First-principles data

1. ordered Mg0.25Zn0.75Se [P-43m, #215], substitutional Ti on the Zn site, chemically ordered alloy: DD-RSH-CAM (remark: this method missed its lab check on levels) ZPL (h⁺ capture at q = 0) 1.77 eV, lattice relaxation energy for hole capture by the 0 charge state 0.39 eV, mean phonon energy E_ph for capture of a hole by the 0 charge state 27 meV, lower limit of the Huang-Rhys parameter for hole capture at q = 0 14.6, classical hole capture barrier from the configuration coordinate diagram (initial charge 0) 1.20 eV, PL peak position for radiative hole capture by the 0 charge state 1.38 eV
2. ordered In0.5Al0.5P [P-4m2, #115], substitutional Co on the Al site: DFT-HSE06 (remark: this method missed its lab check on levels) zero-phonon line for electron capture in charge state 0 2.10 eV, Franck-Condon shift d_FC for capture of an electron by a center of charge 0 0.12 eV, emission peak energy for radiative electron capture in charge state 0 1.97 eV, luminescence band width at 300 K for capture of an electron by the defect with charge 0 0.19 eV
3. Ga3AlP4 [P-43m], Ti on Ga's site, an ordered alloy: r²SCAN with HSE06 band edges (remark: this method missed its lab check on levels) zero-phonon line for electron capture in charge state +1 1.36 eV, Franck-Condon shift d_FC for capture of an electron by a center of charge +1 0.12 eV, luminescence band width at 300 K for capture of an electron by the defect with charge +1 0.18 eV
4. ordered PbZr0.5Ti0.5O3 [R3m, #160], substitutional Au on the Ti site: r²SCAN with HSE06 band edges zero-phonon line for electron capture in charge state -1 2.04 eV, Franck-Condon shift d_FC for capture of an electron by a center of charge -1 1.43 eV, classical activation energy for non-radiative electron capture by a centre of charge -1 0.07 eV
5. ordered GeSe0.25S0.75 [P-1, #2], substitutional Re on the Ge site, ordered alloy, Wyckoff position 2i with 2 S and 1 Se neighbors at an average distance of 2.48 Å: DFT-HSE06 zero-phonon line for electron capture in charge state 0 0.92 eV, Franck-Condon shift d_FC for capture of an electron by a center of charge 0 0.21 eV, average phonon energy for electron capture in charge state 0 26 meV, lower-bound Huang-Rhys factor for capture of an electron by the defect with charge 0 8.2, classical activation energy for non-radiative electron capture by a centre of charge 0 0.60 eV, emission peak energy for radiative electron capture in charge state 0 0.71 eV
6. Al2MgO4 spinel [Fd-3m, #227], substitutional Rh on the Mg site: r²SCAN with HSE06 band edges zero-phonon line for electron capture in charge state +1 4.69 eV, Franck-Condon shift d_FC for capture of an electron by a center of charge +1 1.29 eV, average phonon energy for electron capture in charge state +1 77 meV, lower-bound Huang-Rhys factor for capture of an electron by the defect with charge +1 16.6, classical activation energy for non-radiative electron capture by a centre of charge +1 2.25 eV, luminescence band width at 300 K for capture of an electron by the defect with charge +1 0.78 eV
7. Al8SbAs7 [F-43m], Bi on Al's site, an ordered alloy, on the 16e site with 4 As neighbours at a mean 2.48 Å: r²SCAN with HSE06 band edges zero-phonon line for electron capture in charge state +1 0.93 eV, Franck-Condon shift d_FC for capture of an electron by a center of charge +1 0.15 eV, average phonon energy for electron capture in charge state +1 35 meV, lower-bound Huang-Rhys factor for capture of an electron by the defect with charge +1 4.3, classical activation energy for non-radiative electron capture by a centre of charge +1 0.98 eV, luminescence band width at 300 K for capture of an electron by the defect with charge +1 0.22 eV
8. cubic La2O3 [Ia-3], interstitial Pd: r²SCAN with HSE06 band edges (remark: a lower state may be missing) zero-phonon line for electron capture in charge state +2 2.86 eV, Franck-Condon shift d_FC for capture of an electron by a center of charge +2 1.51 eV, average phonon energy for electron capture in charge state +2 52 meV, lower-bound Huang-Rhys factor for capture of an electron by the defect with charge +2 29.0, classical activation energy for non-radiative electron capture by a centre of charge +2 0.30 eV, luminescence band width at 300 K for capture of an electron by the defect with charge +2 0.75 eV
9. FeSi-type RuSi [P213], interstitial Pt: r²SCAN with HSE06 band edges (remark: an unsure finite-size correction; a lower state may be missing; a charge may not be stable; this method missed its lab check on levels) zero-phonon line for electron capture in charge state +1 0.41 eV
10. luzonite Ga0.75Al0.25As [P-43m, #215], interstitial Ti atom, chemically ordered alloy: DD-RSH-CAM (remark: a lower state may be missing; this method missed its lab check on levels) zero-phonon line for electron capture in charge state +2 1.11 eV, Franck-Condon shift d_FC for capture of an electron by a center of charge +2 0.14 eV, average phonon energy for electron capture in charge state +2 27 meV, lower-bound Huang-Rhys factor for capture of an electron by the defect with charge +2 5.0, classical activation energy for non-radiative electron capture by a centre of charge +2 1.75 eV, emission peak energy for radiative electron capture in charge state +2 0.97 eV
11. zinc blende ZnS [F-43m, #216], interstitial Pd atom: DD-RSH-CAM (remark: a lower state may be missing; this method missed its lab check on levels) zero-phonon line for electron capture in charge state +1 2.59 eV, Franck-Condon shift d_FC for capture of an electron by a center of charge +1 0.86 eV, emission peak energy for radiative electron capture in charge state +1 1.73 eV, luminescence band width at 300 K for capture of an electron by the defect with charge +1 0.51 eV
12. ordered GeSe0.75S0.25 [P-1, #2], substitutional Ag on the Ge site, ordered alloy, Wyckoff position 2i with 1 S and 2 Se neighbors at an average distance of 2.53 Å: r²SCAN+rVV10 with HSE06 band edges (remark: a lower state may be missing; this method missed its lab check on levels) ZPL (h⁺ capture at q = -3) 1.07 eV, lattice relaxation energy for hole capture by the -3 charge state 0.30 eV, mean phonon energy E_ph for capture of a hole by the -3 charge state 16 meV, lower limit of the Huang-Rhys parameter for hole capture at q = -3 19.5, classical hole capture barrier from the configuration coordinate diagram (initial charge -3) 0.49 eV, emission bandwidth at 300 K for hole capture by a center of charge -3 0.30 eV
13. HfSiO4 [I41/amd], Ba on Si's site: r²SCAN with HSE06 band edges + a polaron self-interaction correction (remark: a charge may not be stable) zero-phonon line for electron capture in charge state -1 4.07 eV, Franck-Condon shift d_FC for capture of an electron by a center of charge -1 1.32 eV, average phonon energy for electron capture in charge state -1 60 meV, classical activation energy for non-radiative electron capture by a centre of charge -1 1.44 eV, luminescence band width at 300 K for capture of an electron by the defect with charge -1 0.73 eV
14. AlSb [F-43m, #216], substitutional Pd on the Al site: r²SCAN+rVV10 with HSE06 band edges zero-phonon line for electron capture in charge state 0 0.97 eV, Franck-Condon shift d_FC for capture of an electron by a center of charge 0 0.17 eV, average phonon energy for electron capture in charge state 0 24 meV, lower-bound Huang-Rhys factor for capture of an electron by the defect with charge 0 6.9, classical activation energy for non-radiative electron capture by a centre of charge 0 0.97 eV, luminescence band width at 300 K for capture of an electron by the defect with charge 0 0.23 eV
15. MgZnO2 [Pmc21], Rh on Mg's site, an ordered alloy: r²SCAN with HSE06 band edges ZPL (h⁺ capture at q = 0) 1.97 eV, lattice relaxation energy for hole capture by the 0 charge state 1.03 eV, classical hole capture barrier from the configuration coordinate diagram (initial charge 0) 0.21 eV
16. ordered Mg0.125Zn0.875Se [F-43m, #216], substitutional Rh on the Mg site, chemically ordered alloy: r²SCAN with HSE06 band edges zero-phonon line for electron capture in charge state +1 1.88 eV, Franck-Condon shift d_FC for capture of an electron by a center of charge +1 0.22 eV, average phonon energy for electron capture in charge state +1 25 meV, lower-bound Huang-Rhys factor for capture of an electron by the defect with charge +1 8.9, classical activation energy for non-radiative electron capture by a centre of charge +1 3.14 eV, luminescence band width at 300 K for capture of an electron by the defect with charge +1 0.26 eV